DFT results

Q: What does r2SCAN on r2SCAN+rVV10 geometries give for a surface Hf atom (bonded to 4 O and 2 F, and to O of the adsorbate; 1.0 Å below the adsorbate-free surface's top heavy atom) beside intact adsorbed MeOH on fluorinated monoclinic HfO2(001), with 7.6 bridging F per nm² (coverage 0.95 per nm²) (remark: one of several forms of this termination; the surface is metastable, as it has a lower form)?
A: The Bader charge of Hf (ground state) is 2.67 e and the Bader charge of Hf (with the core hole, counting its charge) is 2.85 e.

Q: What does HSE06 on r2SCAN geometries give for an O atom (bonded to 3 In; 3.64 Å from the defect) at interstitial H (charge -1; as H on metal; nearest metals Zn at 1.6 Å, Zn at 1.7 Å, Ga at 3.1 Å, In at 3.3 Å and In at 3.3 Å) in amorphous oxide with a metal composition of In:Ga:Zn = 3:1:2 (remark: such values missed their lab check; a learned potential made the glass; usually not the lowest form at this charge)?
A: The quadrupole coupling C_Q of ¹⁷O is 5.56 MHz.

Task: estimate the PBE0-D3(BJ) result for the gas-phase reaction WOCl4(NH2Me) → WOCl4 + MeNH2 (remark: this method missed its lab check).
Answer: bond dissociation enthalpy at 298 K 100.8 kJ/mol and reaction entropy at 298 K and 1 bar 157 J/(mol K)

Q: What does LC-ωPBE-D3(BJ)/SMD//B3LYP-D4 with no outer waters give for the aqueous conversion of [Ru(C2H6NO)(H2O)4]²⁺ (octahedral, doublet, ligand bound by 1 alcohol O and 1 amine N) to [Ru(C2H7NO)(OH)(H2O)4]²⁺ (octahedral, doublet, ligand bound by 1 amine N, protonated at alcohol O) (balanced by liquid water; ligand, in any protonation state: ethanolamine) (remark: not checked against measurements)?
A: The standard Gibbs energy change at 25 °C is 27.9 kJ/mol.

Q: What does ωB97M-V//ωB97X-D3(BJ) give for the gas-phase dissociative electron attachment e⁻ + Nb(OEt)2 → Nb(OEt) + OEt⁻ (remark: not checked against measurements)?
A: The thermochemical threshold energy at 0 K is 3.54 eV.

Task: estimate the PBEsol ΔSCF on r2SCAN+rVV10 geometries result for a surface Si atom (bonded to 4 Ni and Si, and to C of the adsorbate; 0.2 Å above the adsorbate-free surface's top heavy atom) beside reacted AlHMe2 (split into CH4Al (on Ni and Si) and CH3 (on Si)) on clean NiSi(010) (Pnma setting, b the shortest axis) (θ = 0.89 nm⁻²) (remark: its lab check passed, but had no case like this; the thin slab distorts; the surface is metastable, as it has a lower form; other products may be lower).
Answer: core-level Si 2p3/2 binding energy (from the Fermi level, calibrated to one measured line) 99.62 eV and core-level Si 2p3/2 binding-energy shift (relative to the substrate's own line) -0.15 eV

Task: estimate the B3LYP-D4/C-PCM result for the third transition state in the aqueous cleavage of the Si-N bond of Si(OH)2F-NHSiH3 (a cluster model of silicon nitride) by water (3 further explicit waters, in pure water, associative path; at this point: H transfer).
Answer: Si-N distance (bond to the leaving group) 1.810 Å and magnitude of the imaginary frequency 661 cm-1

Q: What does scalar-relativistic r2SCAN give for a pair of neutral P and Re atoms in vacuum (in the lowest electronic state located)?
A: The energy of the next electron configuration found above the lowest (0.9 Å apart) is 0.53 eV, the energy of the next electron configuration found above the lowest (1.2 Å apart) is 0.36 eV, the energy of the next electron configuration found above the lowest (1.3 Å apart) is 0.43 eV, the energy of the next electron configuration found above the lowest (1.4 Å apart) is 0.38 eV, the energy of the next electron configuration found above the lowest (1.5 Å apart) is 0.64 eV and the energy of the next electron configuration found above the lowest (1.6 Å apart) is 0.74 eV.

Task: estimate the RPBE ΔSCF on r2SCAN+rVV10 geometries result for a surface Mo atom (bonded to 10 Mo, and to P of the adsorbate; 0.1 Å above the adsorbate-free surface's top heavy atom) beside reacted PH3 (split into P (on Mo) and 3 × H (on Mo)) on clean Mo(110) surface (θ = 0.89 nm⁻²) (remark: its lab check passed, but had no case like this; other products may be lower).
Answer: core-level Mo 3d5/2 binding energy (from the Fermi level, calibrated to one measured line) 227.77 eV and core-level Mo 3d5/2 binding-energy shift (relative to the substrate's own line) -0.13 eV

Task: estimate the LDA on PBEsol geometries result for lutetium atoms randomly occupying aluminum lattice sites in cubic LuAl3 (Pm-3m) (5.8 defects per 100 lattice sites, i.e. 8% of the Al sublattice).
Answer: density of states at the Fermi level 0.44 states/(eV atom)

Task: estimate the scalar-relativistic ωB97M-V result for an isolated pair of neutral Ge and Ru atoms (lowest electronic state found, head-on collision, by centre-of-mass energy) (remark: not checked against measurements).
Answer: distance of closest approach (at 1000 eV) 0.620 Å and distance of closest approach (at 3000 eV) 0.4482 Å

Q: What does HSE06 on r2SCAN geometries give for an In atom (bonded to 5 O at 2.04 to 2.25 Å) in amorphous oxide with a metal composition of In:Ga:Zn = 1:3:6 (undefected host, quenched structure no. 4) (remark: such values missed their lab check, which had only other elements; a learned potential made the glass)?
A: The quadrupole coupling C_Q of ¹¹⁵In is 257 MHz.

Task: estimate the B2GP-PLYP-D3(BJ)//ωB97X-D3(BJ) result for the gas-phase dissociative ionization e⁻ + Sn(dmamp)2 → Sn(dmamp) + dmamp⁺ (rearranged) + 2 e⁻ (dmamp: 1-dimethylamino-2-methyl-2-propoxo) (remark: not checked against measurements).
Answer: thermochemical threshold energy at 0 K 8.71 eV

Q: What does HSE06 hybrid DFT give for an Y-on-Si substitution (YSi) in zinc-blende Si0.5Ge0.5 (chemically ordered alloy, most stable configuration at every charge state) (remark: it may have changed its form; not checked against measurements)?
A: The transition level above the valence band top at -2% biaxial strain in the (001) plane in the most favourable orientation (0/-1) is 0.210 eV, the transition level above the valence band top at +2% biaxial strain in the (001) plane in the most favourable orientation (0/-1) is 0.236 eV and the transition level above the valence band top at -1% strain under uniaxial stress along [110] in the most favourable orientation (0/-1) is 0.254 eV.

Q: What does r2SCAN+rVV10 give for one CO molecule on free-standing monolayer h-BN with a ten-atom hole (two fused rings) whose 8 rim atoms each carry one H (the relaxed defect's two sides differ, and one is called the upper)?
A: The zero-point correction to the energy relative to the free gas (at the transition state for passing through) is 0.024 eV.

Task: estimate the r2SCAN meta-GGA result for an O atom (bonded to 3 In and 1 Zn; 3.11 Å from the defect) at interstitial H (charge -1; as a hydroxyl; nearest metals In at 2.5 Å, In at 2.7 Å, Ga at 2.9 Å, In at 3.0 Å and Ga at 3.0 Å) in low-density amorphous structure of InGaZnO4 at 5.53 grams per cubic centimetre (remark: such values missed their lab check; a learned potential made the glass; it may ionize in a larger cell; metals trap two of the electrons, and in HSE06 such forms are almost never as stable as charge +1).
Answer: quadrupole coupling C_Q of ¹⁷O 2.32 MHz and field-gradient asymmetry η 0.40